r²SCAN gives C on Si's site with added H near the interface of SiO2 on the polar faces of 4H-SiC (0.8 Å into the 4H-SiC from interface 1, the Si face, (0001), of 4H-SiC against SiO2) (remark: one site in one model; shallow levels aren't counted; the passivant doesn't stay bonded at the defect) a stable charge with the Fermi level at the VBM of 4H-SiC of 1 e and a stable charge with the Fermi level at the CBM of 4H-SiC of -1 e.